MgMoO4 (C2/c) was studied in r2SCAN+rVV10, where its first-neighbor distance r(Mo–O) equals 1.74 Å and its first-neighbor distance r(Mg–O) equals 2.04 Å.
a MgCdTe2(100) slab (Pmn21) (top layer MgCdTe2, then MgCdTe2) was studied in r2SCAN+rVV10, where its γ_surf equals 0.39 J/m2.